Simulation summary

crystal & symmetry & case & functional & mean isomer shift δ with respect to metallic ruthenium [mm/s] \\
\hline
Y5MgRu4 & P4/mmm, tetragonal & 99Ru Mössbauer resonance & r²SCAN & -0.16 \\